DFT results

Mg4Ag3 in I4/mmm, (103) surface, ending in Ag over Mg, Mg, Ag and Mg | r2SCAN | specific surface energy 1.06 J/m^2
o-P₂O₅, N replacing O, 16b site (0.07, 0.36, 0.47) | r2SCAN with HSE06 band edges (remark: further charges may be stable) | zero-phonon line for electron capture in charge state 0 4.95 eV | structural relaxation energy after a defect of charge 0 captures an electron 1.25 eV | mean energy of the phonons coupled to electron capture by a center of charge 0 96 meV | lower bound on the HR factor for electron capture at charge 0 13.0 | classical CC-diagram barrier to nonradiative electron trapping by a defect of charge 0 2.73 eV | peak photon energy emitted if electron capture by the 0 charge state is radiative 3.70 eV
V₃B₄ in Immm, B/V site exchange, charge: 0 | r2SCAN (remark: ends as another defect, in which an exchanged atom lies far from the site that it was given) | antisite pair formation energy (nearby sites) 7.47 eV
HoAu₃Al₇ (0001) surface in R3̄c, terminated by a half layer of Ho over 3 Al | r2SCAN | mean in-plane tensile surface stress 1.2 N/m
Li6NBr3 in Ibca, Li vacancy, site 16f at 0.11 0.11 0.46 | r2SCAN with HSE06 band edges | number of unpaired electrons per defect of charge 0 1 | number of unpaired electrons per defect of charge -1 0.00
Sr₂RhSbO₆ in P2₁/c, La replacing Sr, in the growth environment that most promotes this defect | r2SCAN with HSE06 band edges | energy of defect formation with the Fermi level at the gap centre -0.06 eV
Sc4C5 in Pbam, (100) surface, ending in Sc over C | r2SCAN | mean in-plane tensile surface stress -0.7 N/m
Mg₂SnSiAs₄ (001) surface in I4̄, terminated by a half layer of As over MgSn, from the bulk band edges | r2SCAN+rVV10 | ionization potential (IP) 5.46 eV
cubic diamond (C), pair made of B at a substitutional site and B at a substitutional site | HSE06 (remark: shallow levels aren't counted) | q_max (most positive stable charge) 0 e | lowest stable charge state q_min -2 e
Cu₂ZnSi₀.₈₇₅Ge₀.₁₂₅S₄ in Pmn2₁, random-alloy phase | r2SCAN | E_mix 0.4 meV per atom | ΔH_mix/[x(1 − x)] 0.029 eV per shared site | density ρ 4.09 g cm⁻³ | excess volume relative to Vegard's law 0.0 %
LaFe₂P₂ (101) surface in I4/mmm, terminated by P over Fe | r2SCAN | vertical relaxation of surface phosphorus (negative towards the centre of the slab) -0.01 Å
K₂VO₂F₃ (101) surface in Pnma, terminated by 2 O over K | r2SCAN | vertical relaxation of surface oxygen (negative towards the centre of the slab) -0.01 Å